Computed values

LaRhI (space group P-3m1, No. 164) by r²SCAN → ΔEf -1.2 eV/atom
AgAl3As2Te2 (space group P-4m2, No. 115) by HSE06, of the electrons alone, at long wavelengths → birefringence magnitude 0.045, refractive index n 2.779
RbLiZnS2 (space group I-4m2, No. 119), (116) surface by r²SCAN+rVV10 → E_surf 0.6 J/m²
β-GeTe by r²SCAN → magnetization M 0.0 μB per atom
MnNiSi2 (space group P2_1, No. 4) by r²SCAN+DMFT at 600 K with a fixed double counting, paramagnetic, with an assumed rate for phonons → paramagnetic ρ_DMFT(600 K) 227 uOhm cm
As2OS2 (space group P-1, No. 2) by strained cells' stresses (r²SCAN+rVV10) → longitudinal elastic constant cl (input to AMSET) 40 GPa
YIrGe2 (space group Immm, No. 71) by Meep, on r²SCAN → image contrast of the mask's dense lines 94.5 %, best focus (BF) difference between two pitches on the photomask 6.3 nm
Li6TeO6 (space group R-3, No. 148) by r²SCAN → ΔEf -2.0 eV/atom
Fe3Ni13 (space group P4/mmm, No. 123) by r²SCAN → largest site-resolved magnetic moment 3.18 μB, saturation magnetisation μ_0M_s 1.26 T, absolute spin polarisation at the Fermi level 63 %, magnetic energy difference ΔE = E_other − EFM (lowest-energy other order) 17 meV per magnetic atom
P4ON6 (space group Pnnm, No. 58), (011) surface by r²SCAN → E_surf 0.9 J/m²
Y3Ge7 (space group Cmmm) by r²SCAN → bulk modulus B0 79 GPa
CuAsO4 (space group C2/c, No. 15) by r²SCAN with the gap of HSE06, with independent particles → imaginary part of the film's refractive index at 193 nm 0.31, real part of the film's complex refractive index at 193 nm 1.34
Pb5Bi2Te8 (space group P-3m1, No. 164), (0001) surface by r²SCAN+rVV10 → E_surf 0.1 J/m²
MgBeSe2 (space group I-42d, No. 122) by full matrix elements in PBEsol, on HSE06's bands → full-matrix-element electron mobility 200 cm2/V·s
NaSn4Te5 (space group Immm, No. 71) by r²SCAN+rVV10 → magnetization M 0.0 μB per atom
Cu2In2TeS3 (space group C2, No. 5) by r²SCAN → max. principal κL (300 K, BTE, r2SCAN) 6.75 W m-1 K-1
schafarzikite-type MnSb2O4 by r²SCAN+U → magnetization M 0.0 μB per atom
Ti2In2N (space group R-3m, No. 166) by r²SCAN, for the best-conducting or the mean polarisation (remark: above a zero of ε1 at 2.03 eV that is too damped to count) → energy ħω_pl of the lowest plasma resonance (highest-conductivity or mean polarisation) 13.84 eV
YScS3 (space group Pnma, No. 62) by r²SCAN → magnetization M 0.0 μB per atom
Cd4Te3Se (space group Pmm2), (122) surface by r²SCAN → E_surf 0.3 J/m²
In4AsP3 (space group Amm2) by strained cells' levels (r²SCAN, without spin-orbit coupling) → electron DP constant 6.4 eV
MgFe2Mo2O8Cl2 (space group C2/m) by r²SCAN+U → magnetization M 0.0 μB per atom
diopside-type CaMgGe2O6 by r²SCAN → crystallographic density Dx 4.28 g/cm³, decomposition energy (negative if stable) -18 meV per atom, crystal binding energy relative to isolated atoms 5.32 eV/atom
FeCoB3 (space group Cmcm, No. 63) by r²SCAN → magnetization M 0.6 μB per atom
TiNbAlC (space group P-3m1, No. 164) by r²SCAN → ΔEf -0.7 eV/atom
LaCrOS2 (space group Pnma, No. 62) by r²SCAN → bulk modulus B0 97 GPa
Cu2HgSiSe3S (space group Cm, No. 8) by r²SCAN → total (electronic + ionic) dielectric constant 16
Cu2FeGeS4 (space group Pmn2_1, No. 31) by HSE → calculated bandgap 2.1 eV
wurtzite MgTe by HSE → ΔEf -1.0 eV/atom [observed: formation enthalpy = -209.3 kJ/mol (wurtzite, 298 K)]
Ca2InTaO6 (space group P21/c) by r²SCAN → electronic part of the relative permittivity (εel) 4.16, lowest optical phonon frequency at Γ 86 cm-1, ω_max(Γ) with LO–TO splitting 794 cm-1, lowest polar phonon frequency 95 cm-1, birefringence in the static limit 0.99
ScNiBC (space group P4/nmm, No. 129) by GGA-PBEsol → ΔEf -0.6 eV/atom
Y3GaS6 (space group R3, No. 146) by r²SCAN → magnetization M 0.0 μB per atom